According to hybrid DFT (HSE06), F_i point defect near the interface of a-Al2O3 on a-InGaZn4O7 (a-Al2O3 side, 0.1 Å from interface 1, nearest neighbors 1 Al and 1 Zn (q = +1), 2 Al (q = -1)) (remark: one site in one model; the glass itself may hold the carrier; includes a wider rearrangement of the stack; involves a charge at which the stack's own anions bond to each other; the defect moves or rebonds away from this site; not converged with the cell's size; this method missed its lab check) has a transition level above valence band of amorphous InGaZn4O7 (+1/-1) of 0.77 eV, a transition level below conduction band of amorphous InGaZn4O7 (+1/-1) of 1.70 eV, a transition level above valence band of amorphous Al2O3 (+1/-1) of 0.63 eV and a transition level below conduction band of amorphous Al2O3 (+1/-1) of 4.81 eV.